Simulation summary

Q: What does TPSS give for ZrTiSnSe6 (P3m1) (remark: doubtful: the gap is so narrow that the bands may be crossed or inverted)?
A: The calculated smallest direct gap is 0.277 eV.

Q: What does PET-OMAD-S (machine-learned potential) give for W2Ag (Fmmm)?
A: The V/N is 16.0 Å^3/atom.

Task: estimate the HSE06 hybrid DFT result for GaN (R3m) (at 2.5 GPa).
Answer: calculated VBM–CBM gap 3.18 eV
Measurements on GaN (phase not stated) at ambient pressure find a band gap of 3.5 eV (direct, at low temperature).

Task: estimate the r2SCAN meta-GGA result for SrPtAl3 (I4mm).
Answer: heat of formation -0.73 eV atom⁻¹

Task: estimate the SevenNet-l3i5 (machine-learned potential) result for Sc3HfSn2C2 (P3m1).
Answer: lowest q = 0 optical phonon frequency ν_opt (minus sign if imaginary) 57.66 cm⁻¹

Q: What does HSE03 give for Rb2CrF5 (P4/mmm)?
A: The calculated VBM–CBM gap is 4.81 eV.

Q: What does r2SCAN+rVV10 give for Co3NiMn4 (Im-3m)?
A: The heat of formation is -0.23 eV atom⁻¹.

Q: What does DFT (PBEsol) give for Li6YLuAs4 (C2/m)?
A: The V/N is 16.7 Å^3/atom.

Q: What does DFT (PBEsol) give for ordered Al0.25Ga0.75P0.75Sb0.25 (P3m1) (remark: without LO-TO splitting)?
A: The highest phonon wavenumber at q = 0 (without LO–TO splitting) is 425 cm⁻¹.

Q: What does r2SCAN meta-GGA give for MnAlSn (Pnma)?
A: The lowest q = 0 optical phonon frequency ν_opt (minus sign if imaginary) is 101.2 cm⁻¹.

Task: estimate the PET-OMAD-S (machine-learned potential) result for Ta5Pb (Cmmm).
Answer: heat of formation 0.16 eV atom⁻¹

Q: What does GFN1-xTB (tight binding) give for AlB4N5 (I-4)?
A: The isotropic aggregate V_S is 8.021 km/s and the Debye temperature derived from elastic moduli is 1387 K.

Q: What does r2SCAN meta-GGA give for Ni2CuSn (I4/mmm) (-2% equibiaxial strain in (001)) (remark: without LO-TO splitting)?
A: The highest phonon wavenumber at q = 0 (without LO–TO splitting) is 247 cm⁻¹.

Task: estimate the HSE06 hybrid DFT result for Ti3V3C4Si2 (P3m1) (at the lattice parameters of Ti3Ta3C4Si2).
Answer: DOS within ~0.4 eV of E_F 0.346 states/eV per atom

Q: What does r2SCAN meta-GGA give for MgCO3 (P321) (uniaxially strained by +1% along [0001])?
A: The lowest q = 0 optical phonon frequency ν_opt (minus sign if imaginary) is 127.3 cm⁻¹, the orientation-averaged phonon thermal conductivity at 300 K is 9.739 W/(m·K), the in-plane (⊥ c) lattice thermal conductivity at 300 K is 10.34 W/(m·K), the lattice contribution to the c-axis thermal conductivity at 300 K is 8.530 W/(m·K) and the average lattice thermal conductivity of the isotopically pure crystal at 300 K is 9.850 W/(m·K).
When unstrained MgCO3 (magnesite, R-3c) is measured, the thermal conductivity is 5.83 W/(m K), the thermal conductivity is 5.83 W/(m K) (polycrystal, 298 K, average over crystal orientations) and the thermal conductivity is 5.84 W/(m K) (293 K).

Task: estimate the PBE0 result for ordered AgBr0.75I0.25 (Pm-3m).
Answer: V/N 25.9 Å^3/atom

Q: What does PET-MAD-S 1.6 (machine-learned potential) give for CdZn5S4Se2 (P3m1)?
A: The bulk modulus is 67 GPa.

Task: estimate the SCAN result for TiReSSe3 (P3m1).
Answer: DOS within ~0.2 eV of E_F 0.526 states/eV per atom, spin polarization near E_F 55.78 % and maximum site-projected spin moment 0.468 μ_B

Task: estimate the DFT (PBEsol) result for Ge4RuP4 (P1) (-3% equibiaxial strain in (001)).
Answer: lowest q = 0 optical phonon frequency ν_opt (minus sign if imaginary) 129.9 cm⁻¹

Task: estimate the DFT (PBEsol) result for ordered Cs0.5Rb0.5HgBi (P4mm).
Answer: lowest q = 0 optical phonon frequency ν_opt (minus sign if imaginary) 32.68 cm⁻¹

Task: estimate the DFT (PBEsol) result for ordered In0.6Al0.4As (R3m).
Answer: lowest q = 0 optical phonon frequency ν_opt (minus sign if imaginary) 32.93 cm⁻¹

Q: What does HSE12s give for BaPdZn2Ga (Imm2) (at a pressure of 2 GPa)?
A: The calculated VBM–CBM gap is 0.00 eV.

Task: estimate the DFT (PBEsol) result for ZnSc2GeN4 (I-4).
Answer: electron effective mass m* 1.23 mₑ

Task: estimate the WC result for CaZnBr2 (R-3m).
Answer: lowest q = 0 optical phonon frequency ν_opt (minus sign if imaginary) -36.10 cm⁻¹

Q: What does BLYP give for Mo2CrMn3 (R-3m) (-0.5% equibiaxial strain in (0001))?
A: The V/N is 12.9 Å^3/atom.

Task: estimate the DFT (PBEsol) result for AlNb2C2 (Immm).
Answer: lowest q = 0 optical phonon frequency ν_opt (minus sign if imaginary) 176.6 cm⁻¹

Task: estimate the r2SCAN meta-GGA result for MgHf2Ir3 (P4/mmm).
Answer: ρ × λ parallel to the c axis 6.605 10⁻¹⁶ Ω m²

Q: What does r2SCAN meta-GGA give for Li2ZnGeTe4 (I-4)?
A: The lowest q = 0 optical phonon frequency ν_opt (minus sign if imaginary) is 45.58 cm⁻¹.

Task: estimate the Stillinger-Weber (force field) result for ordered Hg0.75Zn0.25Te (Amm2) (at a pressure of 1 GPa).
Answer: V/N 31.6 Å^3/atom

Task: estimate the HSE06 hybrid DFT result for Mg2Lu3In (P-3m1).
Answer: V/N 25.6 Å^3/atom

Q: What does DFT-LDA give for Cu2Al2S3Te (C2) (+2.25% biaxial strain in the (100) plane, other dimensions held)?
A: The strain energy E_s is 10.92 meV/atom and the average in-plane normal stress (+ tensile, − compressive) is 3.731 GPa.

Task: estimate the SCAN result for Cr4Al (C2/m).
Answer: DOS within ~0.4 eV of E_F 0.624 states/eV per atom